crystal  space group  theory  density [g/cm³]  energy above competing phases [meV/atom]
CoMnF6  P-1, No. 2  r²SCAN+U  3.23  56